| Crystal | Space group | Case | Method | Calculated bandgap energy [eV] |
|---|---|---|---|---|
| NaYZr2O6 | Amm2 | - | DFT (PBE) | 3.44 |
| Zr5NbC3N3 | P3m1, No. 156 | - | DFT (PBE) | 0.00 |
| beta-Ge3N4 | - | (0001) in-plane biaxial strain of +2%, no out-of-plane cell relaxation | DFT (PBE) | 1.22 |
| MgZn5S6 | Pmm2, No. 25 | - | HSE06@PBE | 3.51 |
| YSbTe2Se | - | atomically thin sheet | HSE06 hybrid DFT | 1.59 |
| Sr2HfZrN4 | C2/m | +3% uniaxial strain along [100] | DFT (PBE) | 0.21 |
| HfZrTi4N6 | C2 | +1.12% shear strain between [001] and [010] | rev-vdW-DF2 | 0.00 |
| VSnSe4 | P-3m1, No. 164 | under uniaxial strain of +1.5% in the [11-20] direction | HSE06 hybrid DFT | 0.00 |